First-principles data

Compound  Symmetry  Case  Method  Remark  Substitution energy E_sub [eV]
SnGe4  Cm  Sb substituting for Sn (site 2 of 2), 1 in 6  r2SCAN meta-GGA  doubtful: it includes the strain energy of another functional's geometry  0.65
HfNbC₂  #156  N on the C site (N(C)), 1 in 18  PET-OMat-S (machine-learned potential)  -  -1.66
alpha-Ge₃N₄  -  In on the Ge site (In(Ge)) (site 2 of 2), 1 in 12  r2SCAN meta-GGA  doubtful: it includes the strain energy of another functional's geometry  2.97
Si₇C  #215  N on the Si site (N(Si)) (next to 1 C), 1 in 28  PET-MAD-S 1.6 (machine-learned potential)  -  -1.22
Ga2NP  P3m1  C substituting for P, 1 in 9  PET-MAD-S 1.6 (machine-learned potential)  -  1.38
B1 NaF  -  Li on the Na site (Li(Na)), 1 in 16  DFT (PBE)  doubtful: it includes the strain energy of another functional's geometry  -0.15
SrNb₃O₆  #160  Y on the Sr site (Y(Sr)), 1 in 7  DFT (PBE)  doubtful: it includes the strain energy of another functional's geometry  -0.53
Ni₄GeSi₃  #146  Sb on the Ge site (Sb(Ge)), 1 in 4  PET-OMAD-S (machine-learned potential)  -  1.53
TaNbCo₄  #216  W on the Nb site (W(Nb)), 1 in 4  DFT (PBEsol)  -  0.55
GeSb₂Se₄  #160  As on the Se site (As(Se)) (next to 3 Sb), 1 in 16  vdW-DF-cx  doubtful: it includes the strain energy of another functional's geometry  0.44
MgGeP2  Pna21  Ga substituting for Ge, 1 in 8  r2SCAN meta-GGA  -  0.32
BiSb₃S₂Te₄  #8  Pb on the Sb site (Pb(Sb)) (site 3 of 3), 1 in 9  SevenNet-0 (machine-learned potential)  doubtful: it includes the strain energy of another functional's geometry  -0.76